First-principles data

| crystal | space group | case | theory | remark | bond length d of the most stretched Ru–Ru pair at a tensile strain of 0% [angstrom] | bond length d of the most stretched Ru–Ru pair at a tensile strain of 1.2% [angstrom] | bond length d of the most stretched Ru–Ru pair at a tensile strain of 3% [angstrom] |
|---|---|---|---|---|---|---|---|
| Ru (elemental ruthenium) | Fm-3m, cubic | in uniaxial strain normal to (110), lateral lattice held | DFT (r2SCAN) | run without spin, though a magnetic state lies lower at the highest stress | 2.676 | 2.708 | 2.757 |